Simulation summary

Within r²SCAN, rutile molybdenum dioxide is found to have a density of states within about 0.2 eV of the Fermi level of 0.203 states/eV per atom, a spin polarisation near the Fermi level of 100 % and a largest spin moment on one atom of 1.364 μB.
Within r²SCAN+D3(BJ)-ATM, ordered In0.25Ga0.75P0.5Sb0.5 [No. 156] (keeping the InAl3P2Sb2 lattice) is found to have a calculated band gap of 0.00 eV.
Within r²SCAN+rVV10, hafnium palladium copper silicide (HfPdCuSi2) [No. 119] is found to have a density of states within about 0.2 eV of the Fermi level of 0.252 states/eV per atom.
Fe5Ge [Cmmm] was studied in r²SCAN, where its volume equals 12.1 Å³/atom.
the Mo-Cu-Ni compound MoCuNi2 [No. 119] was studied in LDA (remark: doubtful: it includes the strain energy of another functional's geometry), where its formation energy equals 0.11 eV/atom.
Within PBEsol, ordered In1.5Ga1.5AsBi2 [No. 25] is found to have a volume of 31.4 Å³/atom.
CN2NbZr2 [No. 44] (keeping the HfZr2CN2 lattice) was studied in PBEsol+DMFT, where its largest lasting moment of a d shell in the paramagnet equals 0.115 μB, its largest instantaneous moment of a d shell equals 1.639 μB and its mass enhancement of the quasiparticles equals 1.062.
S2Sb2Se [No. 166] ((0001) plane strained biaxially by -2.25%) was studied in r²SCAN+D3(BJ), where its volume equals 24.6 Å³/atom.
As3Ga5InP3 [No. 156] (keeping the InGa5P3Sb3 lattice) was studied in MACE-MPA-0 (machine-learned potential), where its lowest optical phonon at the zone centre (negative if imaginary) equals 34.98 cm⁻¹.
Within HSE06, Ti2Ta5Nb [I4/mmm] is found to have a volume of 17.7 Å³/atom.
Within AM05, ScNbV2P2 [I4mm] is found to have a density of states within about 0.2 eV of the Fermi level of 0.626 states/eV per atom.
Within r²SCAN, the Sc-Ti-Au-Ga compound ScTiAuGa [No. 99] is found to have a resistivity from phonons at 300 K (in the basal plane) of 36.54 μΩ cm, a resistivity from phonons at 300 K (along c) of 53.02 μΩ cm, an electron-phonon coupling constant λ of 0.438 and an electrons' mean free path at 300 K of 3.468 nm.
tin tantalum niobium oxide (Sn2TaNbO7) [No. 8] was studied in PBEsol, where its formation energy equals -2.20 eV/atom.
Within PBEsol, the Au-Ag-In compound Au2Ag3In [No. 187] is found to have a lowest optical phonon at the zone centre (negative if imaginary) of 29.41 cm⁻¹, a resistivity from phonons at 300 K (in the basal plane) of 5.631 μΩ cm, a resistivity from phonons at 300 K (along c) of 5.312 μΩ cm, an electron-phonon coupling constant λ of 0.253 and an electrons' mean free path at 300 K of 21.55 nm.
gallium phosphide (GaP) [No. 187] was studied in MS-B86bl, where its density of states within about 0.2 eV of the Fermi level equals 0.377 states/eV per atom, its mean Fermi velocity equals 10.97 10⁵ m/s and its energy relative to the zinc blende structure equals 583.2 meV/atom.
Within PBEsol, the Cu-Ag-Sn compound CuAgSn [No. 129] (keeping the CuInSn lattice) is found to have a resistivity times mean free path, ρλ (along c) of 12.13 10⁻¹⁶ Ω m².